Q: What does GGA-PBEsol give for a freestanding sheet of CdCl2 (cadmium chloride)?
A: The ionization potential is 7.92 eV.

Task: estimate the r²SCAN result for a freestanding sheet of rhombohedral Bi2Te3 (bismuth telluride) (space group R-3m) (1L nanosheet).
Answer: electron affinity 4.20 eV
When Bi2Te3 (R-3m) is measured, the electron affinity is 5.2 eV.

Task: estimate the GGA-PBEsol result for a trigonal HgSrBaAs2(11-20) slab (space group P3m1) (6.9 Å thick film).
Answer: ionization potential 3.94 eV

Q: What does AM05 give for a trigonal Sb3In2(10-11) slab (space group P-3m1) (14.3 Å thick film)?
A: The work function is 4.09 eV.